Computed values

tetragonal CuZnS₂ (copper zinc sulfide) (I4̄2d), (100) surface; r²SCAN; work function Φ: 5.50 eV
orthorhombic Ba₃Al₂Ge₃ (barium aluminum germanide) (Pnma), (100) surface; r²SCAN; work function Φ: 2.63 eV
tetragonal LiRu₂O₆ (lithium ruthenium oxide) (P4₂/mnm), (101) surface; r²SCAN; work function Φ: 6.60 eV
tetragonal ThPt₂Zn₄ intermetallic (P4₂/mnm), (110) surface; r²SCAN; work function Φ: 3.90 eV
orthorhombic CuPdS₂ (copper palladium sulfide) (Pmna), (211) surface; r²SCAN; work function Φ: 5.44 eV
tetragonal Pd₇InGe₂ (palladium indium germanide) (I4/mmm), (100) surface; r²SCAN; work function Φ: 4.63 eV
monoclinic Sc₅S₇ (scandium sulfide) (C2/m), (311̄) surface; PBEsol; work function Φ: 3.76 eV
Ca2Pd3 (Cmce), (021) surface; r²SCAN; work function Φ: 2.48 eV
L12 Pt₃Mn(111) slab (Pm3̄m); r²SCAN; work function Φ: 5.13 eV
trigonal Ge₂Te₃(0001) slab (P3̄1m); r2SCAN+rVV10; work function Φ: 5.07 eV
Zr5Si4 (P41212), (201) surface; r²SCAN; work function Φ: 4.00 eV
hexagonal Hf₆CoGa₂ intermetallic (P6̄2m), (101̄0) surface, no spin; r²SCAN; work function Φ: 4.09 eV
tetragonal Ta₂Ge (tantalum germanide) (I4/mmm), (105) surface; r²SCAN; work function Φ: 4.35 eV
rhombohedral Y₄N₃ (yttrium nitride) (R3̄m), (011̄5) surface; r2SCAN+D4; work function Φ: 2.68 eV
B32 ZnLi(331) slab; r²SCAN; work function Φ: 3.32 eV
cubic Ti₆IrZn intermetallic (Pm3̄), (201) surface; r²SCAN; work function Φ: 3.92 eV